- rhombohedral NaLiTaNbO6 (space group R3), -0.75% (0001) biaxial strain: DFT (PBEsol) a 5.303 Å, cell parameter along the c axis 13.83 Å, ρ_calc 5.912 g cm⁻³, mean nearest-neighbor separation 1.970 Å, minimum first-shell coordination distance d_min of Li 2.191 Å, longest Li bond length in the first coordination shell 2.197 Å
- monoclinic Ga5AlP5As (space group Cm), at 1.5 GPa: DFT-LDA a 12.88 Å, length of lattice vector b 3.808 Å, cell parameter along the c axis 10.84 Å, ρ_calc 4.207 g cm⁻³, mean nearest-neighbor separation 2.285 Å, minimum first-shell coordination distance d_min of As 2.311 Å
- cubic PtBiTe (space group P213): DFT (PBE) a 6.768 Å, ρ_calc 11.39 g cm⁻³, mean nearest-neighbor separation 2.789 Å, minimum first-shell coordination distance d_min of Bi 2.828 Å, longest Bi bond length in the first coordination shell 3.020 Å [measured: PtBiTe (maslovite, Pa-3): density 11.81 g/cm³ (calculated from X-ray cell)]
- orthorhombic NbMo (space group Cmmm), +1.5% (100) biaxial strain: DFT (PBEsol) a 3.160 Å, length of lattice vector b 4.615 Å, cell parameter along the c axis 4.548 Å, ρ_calc 9.455 g cm⁻³, mean nearest-neighbor separation 2.769 Å, minimum first-shell coordination distance d_min of Nb 2.769 Å
- tetragonal TiSnS4 (space group I-4m2), at 4.5 GPa: DFT (PBE) a 4.905 Å, cell parameter along the c axis 11.26 Å, ρ_calc 3.615 g cm⁻³, mean nearest-neighbor separation 2.410 Å, minimum first-shell coordination distance d_min of S 2.339 Å, longest S bond length in the first coordination shell 2.498 Å
- K2TaNbO6 (space group R3m), -2.25% biaxial strain in the (0001) plane: DFT-LDA a 5.455 Å, cell parameter along the c axis 13.94 Å, ρ_calc 6.214 g cm⁻³
- tetragonal HfZr3O8 (space group P-42m): DFT (PBE) a 5.114 Å, cell parameter along the c axis 5.272 Å, ρ_calc 6.986 g cm⁻³, mean nearest-neighbor separation 2.076 Å
- monoclinic CoPtNi2Si4 (space group Pm), +1% (010) biaxial strain: DFT (PBE) a 5.306 Å, length of lattice vector b 3.331 Å, cell parameter along the c axis 11.75 Å, ρ_calc 7.735 g cm⁻³, mean nearest-neighbor separation 2.312 Å, minimum first-shell coordination distance d_min of Co 2.275 Å
- tetragonal V3PdCu3Mg (space group P4mm): DFT (PBEsol) a 3.766 Å, cell parameter along the c axis 7.473 Å, ρ_calc 7.430 g cm⁻³, mean nearest-neighbor separation 2.571 Å, minimum first-shell coordination distance d_min of Mg 2.572 Å, longest Mg bond length in the first coordination shell 2.794 Å
- monoclinic LaPb2TaO6 (space group C2/m): r2SCAN meta-GGA a 10.07 Å, length of lattice vector b 5.904 Å, cell parameter along the c axis 6.270 Å, ρ_calc 8.859 g cm⁻³, mean nearest-neighbor separation 2.128 Å, β angle of the conventional unit cell 123.4 degrees
- orthorhombic CrSb2 (space group Fdd2), +1.5% (010) biaxial strain: DFT (PBE) a 12.23 Å, length of lattice vector b 13.72 Å, cell parameter along the c axis 6.743 Å, ρ_calc 6.937 g cm⁻³, mean nearest-neighbor separation 2.721 Å, minimum first-shell coordination distance d_min of Sb 2.721 Å [measured: unstrained CrSb2 (loellingite, Pnnm): density 7.25 g/cm³ (80 K)]
- rhombohedral Al2S3 (space group R-3c), +1% (0001) biaxial strain: DFT (PBE) a 6.134 Å, cell parameter along the c axis 16.36 Å, ρ_calc 2.806 g cm⁻³, mean nearest-neighbor separation 2.406 Å, minimum first-shell coordination distance d_min of S 2.406 Å, longest S bond length in the first coordination shell 2.475 Å [measured: unstrained Al2S3 (γ, R-3c): density 2.36 g/cm³]
- monoclinic SnSi5Ge6 (space group C2), uniaxially strained by +2% along [010]: DFT (PBEsol) a 12.54 Å, length of lattice vector b 5.756 Å, cell parameter along the c axis 7.938 Å, ρ_calc 4.246 g cm⁻³, mean nearest-neighbor separation 2.426 Å, minimum first-shell coordination distance d_min of Sn 2.596 Å
- rhombohedral In3Ga2P2As3 (space group R3m), +1% (0001) biaxial strain: r2SCAN meta-GGA a 4.175 Å, cell parameter along the c axis 50.63 Å, ρ_calc 5.022 g cm⁻³, mean nearest-neighbor separation 2.504 Å, minimum first-shell coordination distance d_min of Ga 2.446 Å, longest Ga bond length in the first coordination shell 2.527 Å
- CoNiSn2 (space group Pmm2), +1.2% uniaxial strain along [100]: DFT (PBE) a 3.462 Å, length of lattice vector b 3.665 Å, cell parameter along the c axis 5.290 Å, ρ_calc 8.783 g cm⁻³, mean nearest-neighbor separation 2.553 Å, minimum first-shell coordination distance d_min of Co 2.555 Å
- trigonal W2Mo2S7Se (space group P3m1), at 1.5 GPa: r²SCAN+D3(BJ) a 3.172 Å, cell parameter along the c axis 24.38 Å, ρ_calc 6.744 g cm⁻³, mean nearest-neighbor separation 2.409 Å, minimum first-shell coordination distance d_min of S 2.397 Å, longest S bond length in the first coordination shell 2.404 Å